initially bare MgO(100), then modified (O replaced by 2 F: 5.7 per nm²), recoil ejection of F from the surface, kick along the outward normal to the F atom, which has 3 F-Mg bonds to the surface and is outermost, 1.41 nm² cell at 0 K, one trajectory after a recoil of 10.26 eV | r²SCAN molecular dynamics (remark: the fragment may still share charge with the slab where its flight was stopped) | greatest force pulling the F back: 2.65 eV/Å | rise of the F at the greatest force: 1.61 Å | angle of its flight from the normal (as the F comes clear): 22 degrees | kinetic energy of its lateral motion (as the F comes clear): 0.43 eV | kinetic energy of the slab (as the F comes clear): 0.74 eV | largest displacement in the slab (as the F comes clear): 0.40 Å